GaSb (space group F4̄3m), Sb-site S at the 30° Ga-core Shockley partial, Burgers vector 1/6⟨112⟩, line along ⟨110⟩, glide plane (111), core structure: glide set, with its core atoms paired along the line, one defect per 17.3 Å of line / DFT (r2SCAN) / distance between sulfur and its closest atom in the bulk, charge +1 2.54 Å / Löwdin atomic charge on S in the bulk (q = +1) -0.11 e
SiC (space group F-43m), S on C's site at the C core of the Lomer edge dislocation, Burgers vector 1/2⟨110⟩, line along ⟨110⟩, glide plane (001), core structure: 5/7 ring, one defect per 12.3 Å of line / DFT (r2SCAN) (remark: the crystal between the cell's cores is strongly sheared) / distance between sulfur and its closest atom in the bulk, charge +2 2.18 Å / Löwdin atomic charge on S in the bulk (q = +2) 0.02 e
ZnS (space group F4̄3m), S substituting for Zn at an undissociated screw dislocation, Burgers vector 1/2⟨110⟩, line along ⟨110⟩, core structure: shuffle set, in the middle of a six-membered ring, one defect per 15.2 Å of line / DFT (r2SCAN) / shortest interatomic distance to S at the core in charge state -2 2.10 Å / Loewdin partial charge of the sulfur atom at the dislocation core, for overall defect charge -2 -0.45 e / distance r from the core center, most stable site, charge state -2 1.9 Å / excess Voronoi volume of its most stable site in the clean dislocation core, for charge state -2 0.8 %